Pm-3m ZrRu(100) on R-3m LiCoO2(10-14) / r2SCAN+rVV10 / minimum interfacial distance 2.10 Å / interface dipole 0.81 eV
P63mc GaN(0001)A on P-6m2 GaSe(0001) / r2SCAN+rVV10 with HSE06 band edges / valence band discontinuity ΔE<sub>v</sub> (positive if higher in GaN) -2.27 eV / conduction band discontinuity ΔE<sub>c</sub> (positive if higher in GaN) -0.85 eV
F-43m BeTe(110) on F-43m GaP(110) / r2SCAN+rVV10 with dielectric-dependent hybrid r2SCAN band edges (remark: this method missed its lab check) / conduction band discontinuity ΔE<sub>c</sub> (positive if higher in BeTe) 0.69 eV
monolayer bismuth oxyiodide stacked on monolayer hafnium nitride chloride / HSE06 with r2SCAN's spin-orbit shift / calculated energy gap of HfNCl 3.373 eV / calculated energy gap of BiOI 2.015 eV
In in place of Si at the interface of Ag(111) on Si(111), 1.95×10¹⁴ per cm² / HSE06 (remark: another sort of site lies lower; a lone dopant may differ; an idealized interface; the same calculation in r2SCAN failed its lab check) / energy of the substitutional solute deep inside the Si region, relative to the primary interface site 0.69 eV / energy difference ΔE (substitutional site in the 3rd Si atomic plane minus main interfacial site) 0.43 eV / energy on the substitutional site in the first atomic layer of Si relative to the main interface site 0.00 eV / energy on the substitutional site in the first atomic layer of Ag relative to the main interface site -1.39 eV
titanium aluminide (110) (P4/mmm)/lanthanum oxyselenide (01-11) (P-3m1) junction / r2SCAN+rVV10 / minimum interfacial distance 1.95 Å / interface dipole 1.48 eV
beryllium telluride (110) (F-43m)/AlInP<sub>2</sub>(100) (P-4m2) [zincblende (110)] heterojunction, coincidence cell 2 / r2SCAN+rVV10 with dielectric-dependent hybrid r2SCAN band edges (remark: not checked against measurements) / valence band discontinuity ΔE<sub>v</sub> (positive if higher in BeTe) 0.32 eV / conduction band discontinuity ΔE<sub>c</sub> (positive if higher in BeTe) 0.67 eV
cadmium germanium arsenide (100) (I-42d)/magnesium germanium phosphide (001) (I-42d) heterojunction / r2SCAN+rVV10 with dielectric-dependent hybrid r2SCAN band edges (remark: not checked against measurements) / valence band discontinuity ΔE<sub>v</sub> (positive if higher in CdGeAs<sub>2</sub>) 0.75 eV / conduction band discontinuity ΔE<sub>c</sub> (positive if higher in CdGeAs<sub>2</sub>) -1.06 eV
strontium metaniobate (101) (P2<sub>1</sub>/c)/beryllium oxide (10-10) (P6<sub>3</sub>mc) junction / r2SCAN+rVV10 / ideal work of separation 0.80 J/m^2 / minimum interfacial distance 1.65 Å / interface dipole -0.20 eV
niobium nitride (100) (Fm-3m)/alumina(01-12) (R-3c) junction / r2SCAN+rVV10 (remark: this method failed a lab check: work of separation) / ideal work of separation 1.23 J/m^2
gallium nitride/Al<sub>0.8</sub>Ga<sub>0.2</sub>O<sub>1.5</sub> interface / r2SCAN with hybrid band edges (remark: a learned potential made the glass) / valence-band offset ΔE<sub>v</sub> (hole barrier) 1.324 eV
nickel monosilicide (210) (MnP structure) covered by nickel monoaluminide (110) / r2SCAN+rVV10 / ideal work of separation 3.09 J/m^2 / adhesion energy W<sub>ad</sub> (capped at twice the metal's surface energy) 3.09 J/m^2 / equilibrium contact angle 57 ° / interfacial separation 1.62 Å